Computed values

- rhombohedral RbLi₂SbBr₆ in R-3, #148: DFT-PBEsol (remark: without LO-TO splitting) highest Γ-point phonon frequency 269 1/cm
- MgCd4Se5 in I-4: r²SCAN+D3(BJ) electron effective mass m* 0.13 m0